Relaxed structures from a DFT study of the reaction SiH3CH3* → SiH2CH3* + H* on Si-terminated TaSi2(10-12) precovered with 6.5 I per nm²

They can include metastable forms and reference structures, such as a clean host or a free molecule. Learned potentials proposed many of the starting structures, and made any amorphous part.

A slab (I10Si60Ta27), relaxed in rev-vdW-DF2 with the first 45 atoms held:
97
Lattice="14.3049 0 0 -4.6427 10.6756 0 0 0 25" pbc="T T F"
Si 10.787 1.638 6
Si 6.519 2.264 6.038
Si -0.298 5.197 6
Si 9.74 5.822 6.038
Si 2.923 8.755 6
Si -1.344 9.381 6.038
Si 13.721 0.529 6.488
Si 2.636 4.087 6.488
Si 5.857 7.646 6.488
Ta 8.317 0.564 6.88
Si 4.068 1.101 6.86
Ta 11.538 4.123 6.88
Si 7.289 4.66 6.86
Ta 0.454 7.681 6.88
Si 10.509 8.218 6.86
Ta 0.257 3.004 7.31
Ta 3.478 6.563 7.31
Ta 6.698 10.121 7.31
Ta 1.67 0.107 7.74
Ta 4.891 3.665 7.74
Ta 8.112 7.224 7.74
Si 9.069 3.049 7.759
Si -2.015 6.607 7.759
Si 1.205 10.166 7.759
Si 12.182 1.921 8.132
Si 1.098 5.48 8.132
Si 4.319 9.038 8.132
Si 6.761 2.045 8.581
Si 2.493 2.671 8.62
Si 9.981 5.604 8.581
Si 5.714 6.229 8.62
Si -1.103 9.162 8.581
Si 8.935 9.788 8.62
Si 9.695 0.936 9.069
Si -1.389 4.494 9.069
Si 1.831 8.053 9.069
Si 0.042 1.508 9.442
Si 3.263 5.067 9.442
Si 6.483 8.625 9.442
Ta 4.291 0.971 9.461
Ta 7.512 4.53 9.461
Ta 10.733 8.088 9.461
Ta 10.536 3.411 9.891
Ta -0.548 6.97 9.891
Ta 2.672 10.528 9.891
Ta 11.945 0.519 10.264
Si 5.043 3.469 10.311
Ta 0.857 4.087 10.322
Si 8.266 6.989 10.32
Ta 4.094 7.656 10.284
Si -2.81 10.553 10.304
Si 8.188 2.329 10.698
Si 11.418 5.88 10.699
Si 0.327 9.427 10.678
Si 12.778 3.104 11.101
Si 1.707 6.614 11.148
Si 4.92 10.197 11.14
Si 2.618 2.401 11.18
Si 5.905 6.018 11.203
Si 9.104 9.559 11.225
Si 5.734 1.307 11.725
Si 8.909 4.903 11.713
Si -2.181 8.444 11.74
Ta 0.247 1.424 11.968
Ta 6.702 8.515 12.007
Ta 3.493 4.983 12.115
Si 2.542 9.027 12.137
Si 10.423 1.891 12.183
Si -0.63 5.433 12.25
Ta 3.347 0.192 12.369
Ta 6.503 3.793 12.368
Ta 9.765 7.364 12.386
Ta 11.149 4.381 12.834
Ta 0.092 7.969 12.817
Si 12.165 0.287 12.862
Ta 7.989 0.879 12.851
Si 4.36 7.637 12.903
Si 4.12 2.645 13.014
Si 1.209 3.846 13.105
Si -3.655 9.925 13.087
Si 7.43 6.274 13.161
Si 12.884 2.604 13.488
Si -2.249 6.697 13.509
Si 1.017 10.26 13.526
Si 8.801 3.292 13.604
Si 2.207 6.781 13.77
Si 5.296 10.047 13.763
I 5.053 4.898 14.639
I 3.23 1.284 15.104
I 9.612 8.711 15.083
I 6.946 0.562 15.547
I -0.966 7.662 15.523
I 11.519 3.219 15.624
I 0.868 4.093 15.686
I 8.439 5.034 15.735
I 2.852 7.256 16.245
I 5.954 9.711 16.201
